Calculated properties

compound, space group, functional, ΔE_f [eV per atom]
TbAs3S6, P21/m, r²SCAN+rVV10, -0.70
rhombohedral As2TeSe2, R-3m, optB86b-vdW, -0.05
Cu16CoIn7O32, P1, r²SCAN+U, -1.07
monoclinic yttrium zirconium nitride YZr5N6, C2/m, r²SCAN+rVV10, -2.02
antifluorite Rb2Se, -, HSE06, -1.16
hexagonal rubidium uranium oxide RbU3O9, P6/mmm, r2SCAN, -3.22
monoclinic Y-Co-Cu compound Y4CoCu3, Pm, r2SCAN, -0.19
cubic Ca3NF3, Pm-3m, r²SCAN+rVV10, -3.13